First-principles data

Compound	Case	Method	Remark	Result
formation of cyclo[C(CH₂CH₃)CH₂CH₂CH₂CHCH]* and H* from cyclo[C(CH₂CH₃)CH₂CH₂CH₂CH₂CH]* on the Ru(10-11) facet	-	harmonic transition-state theory on optB88-vdW//rev-vdW-DF2	the same calculation in rev-vdW-DF2 missed its lab check on barriers	log10 of the forward rate constant in s⁻¹ (200 °C) 12.6; log10 of the forward rate constant in s⁻¹ (300 °C) 12.6; log10 of the forward rate constant in s⁻¹ (400 °C) 12.7; log10 of the backward rate constant in s⁻¹ (300 °C, per site at unit coverages) 6.6; log10 of the reaction probability per collision from the gas (300 °C) 0.0
dissociative electron attachment to gas-phase SbO₂Br yielding O⁻ and SbOBr	-	CCSD(T)//ωB97X-D3(BJ)	not checked against measurements	thermochemical threshold energy at 0 K 0.95 eV
amorphous InGaO_x (In/Ga = 3/1)	O atom (neighbours In at 2.08 Å (which has 4 O), In at 2.09 Å (5 O), In at 2.63 Å (6 O); 3.28 Å from the defect) at an O vacancy (charge 0; the missing O was bonded to 3 In and 1 Ga; nearest metals In at 1.9 Å, In at 2.2 Å, In at 2.5 Å, Ga at 3.1 Å and Ga at 3.5 Å)	r2SCAN with a full core hole	such values missed their lab check; a learned potential made the glass; it may ionize in a larger cell; includes a lasting rearrangement of the glass	shift of the onset of the O K-edge absorption (relative to the same atom without the defect) -0.88 eV; shift of the centroid of the O K-edge absorption (relative to the same atom without the defect) 0.15 eV
breakup of the free negative ion SnCl₃(OCH₂CF₃)⁻ into SnCl₂(OCH₂CF₃)⁻ and Cl fragments	-	ωB97M-V//ωB97X-D3(BJ)	not checked against measurements	dissociation energy at 0 K 1.88 eV
the gas-phase dissociative ionization e⁻ + CClBr2 → CClBr⁺ + Br + 2 e⁻	-	PBE0-D3(BJ)//ωB97X-D3(BJ)	not checked against measurements	thermochemical threshold energy at 0 K 11.28 eV
β-Si₃N₄(0001) passivated by 6.0 NH₂ and 6.0 NH per nm²	etch step (*N)2(*NH)Si(NH2) + HF(g) → (*N)2SiF(NH2)···*NH2 (HF adding across the Si-N back bond (to *NH)), 1.50 nm² cell	r2SCAN+rVV10	this method missed its lab check on barriers; a higher saddle may lie on the way; the saddle covers only part of the step	activation barrier (from the adsorbed state) 1.31 eV; transition-state energy (relative to the separated reactants) 0.52 eV; reverse barrier 0.32 eV
isolated neutral Sn–W diatomic system	lowest electronic state found, the interaction energy over the bare nuclei's repulsion	scalar-relativistic r2SCAN	not checked against measurements	screening function (0.9 Å apart) 0.00753; screening function (1 Å apart) 0.00529
OH⁺ + Ge + 2e⁻ fragmentation channel of gas-phase Ge(OH) under electron ionization	-	B2GP-PLYP-D3(BJ)//ωB97X-D3(BJ)	not checked against measurements; an atom's spin-orbit lowering may be too small	thermochemical threshold energy at 0 K 17.16 eV
bare W(110) slab	reaction MoOF4 → MoF4* + O* at a full inhibitor layer of bis(dimethylamino)dimethylsilane (bound by SiMe2(NMe2)2 → SiC4H12N* + C2H6N*; 1.3 per nm²), less one molecule per cell,, 1.48 nm² cell, gas at 10 Pa	transition-state theory on rev-vdW-DF2//r2SCAN+rVV10	not checked against measurements; with estimated vibrations	log10 of the net rate per site in s⁻¹, ignoring competing reactions (250 °C) 4.2; log10 of the net rate per site in s⁻¹, ignoring competing reactions (400 °C) 4.2; log10 of the net rate per site in s⁻¹, ignoring competing reactions (550 °C) 4.0
Zr-N cleavage by aqueous OH⁻ etchant on surface-oxidized Zr nitride (surface cluster model Zr(OH)₃-NH₂)	3 further explicit waters, etchant at 1 mol/L, hydrolysis	ωB97M-V/SMD//B3LYP-D4	this method missed its lab check; the change with temperature is unreliable; the metal has fewer neighbors than in many solids, so may react far more easily than its film; the metal may hold too few waters; ωB97M-V's barriers on metals are below measured ones	Gibbs energy barrier at 80 °C (largest rise from the reactants or any minimum reached first) 41.0 kJ/mol; log10 of the Eyring rate per bond in s⁻¹ (80 °C, 1 mol/L of etchant) 6.8
amorphous Ga₂O₃	H atom (neighbours Ga at 1.75 Å (which has 4 O), Ga at 1.78 Å (4 O); nearest O at 2.38 and 2.69 Å) at an O vacancy holding one H (charge 0; as H on metal; the missing O was bonded to 3 Ga; nearest metals Ga at 1.9 Å, Ga at 2.0 Å, Ga at 3.0 Å, Ga at 3.0 Å and Ga at 3.0 Å)	HSE06 on r2SCAN geometries	not checked against measurements; a learned potential made the glass; this form is never the stable one in HSE06	isotropic ¹H hyperfine coupling 11.7 MHz; principal ¹H hyperfine value (smallest in size) 8.7 MHz; principal ¹H hyperfine value (middle in size) 9.1 MHz; principal ¹H hyperfine value (largest in size) 17.4 MHz
the gas-phase reaction Mo(cyclo[CH2CHCHCHCHCHCH])(CO)2 + SiH(OSiH3)3 → MoH(cyclo[CH2CHCHCHCHCHCH])(Si(OSiH3)3)(CO)2	second reactant: a molecular model of a hydride; surface modeled: silica	r2SCAN-D4//ωB97X-D3(BJ)	not checked against measurements; the bond is only partly broken in the product	reaction enthalpy at 298 K -122.8 kJ/mol
cyclo[CH(O)CHCHCHCHCH] surface species on iridium (211)	-	optB88-vdW//rev-vdW-DF2	the same calculation in rev-vdW-DF2 missed its lab check	formation energy (against H2O(g), CH4(g) and H2(g)) 4.66 eV
an isolated pair of neutral Co and Pt atoms	lowest electronic state found, relative to the separate atoms	scalar-relativistic PBE0	not checked against measurements	interaction energy (0.35 Å apart) 7501.7 eV; interaction energy (0.4 Å apart) 5074.5 eV; interaction energy (0.45 Å apart) 3556.3 eV; interaction energy (0.5 Å apart) 2559.2 eV; interaction energy (0.6 Å apart) 1368.1 eV; interaction energy (0.7 Å apart) 742.3 eV
zinc-blende Si₀.₅Ge₀.₅	V_Si-Hᵢ pair, an ordered alloy, charge 0, spin 1/2, about Cs symmetry	DD-PBE0 on HSE06 geometries	-	net spin on all the Ge atoms 0.64 electrons; net spin on all the H atoms 0.04 electrons; net spin on all the Si atoms 0.32 electrons
gas-phase dissociative ionization e⁻ + InH2(NMe2) → InH(NMe2) + H⁺ + 2 e⁻	-	ωB97M-V//ωB97X-D3(BJ)	not checked against measurements	thermochemical threshold energy at 0 K 16.55 eV